Simulation summary

Q: What does r2SCAN+rVV10 give for MoCl5 adsorbed on a full inhibitor layer of iodoethane (bound by EtI → C2H5* + I*; 1.7 per nm²), less one molecule per cell, on bare TiN(100) (1.78 nm² cell) (remark: its electronic state is in doubt; the inhibitors move aside, over an unknown barrier)?
A: The shortest distance from the molecule's Cl to the surface's Ti is 2.40 Å, the precursor Mo height relative to the top of the undisturbed layer (highest heavy atom) is -0.5 Å and the net Bader charge of the adsorbed molecule is -1.37 e.